DFT results

[r²SCAN] MoCr10C3 (Fm-3m, cubic): Mo 4d partial density of states at the Fermi level per eV per Mo atom = 0.37, Cr 3d partial density of states at the Fermi level per eV per Cr atom = 0.60, C 2p partial density of states at the Fermi level per eV per C atom = 0.078